| compound | space group | theory | result |
|---|---|---|---|
| BaZr3N4 | P6_3/mmc, hexagonal | r2SCAN meta-GGA | real part of the dielectric constant at a wavelength of 633 nm -2.6; ε2 at 633 nm 1.6 |
| RbTlO | C2/m, monoclinic | r2SCAN+rVV10 | calculated min. direct gap (incl. SOC) 2.03 eV |
| ZrTe | P4/nmm, tetragonal | r2SCAN+rVV10 | density of states at the Fermi level 0.37 per eV per atom |
| Rb3AgSn2Cl9 | P-3m1, trigonal | r2SCAN+rVV10 | calculated Eg 0.00 eV |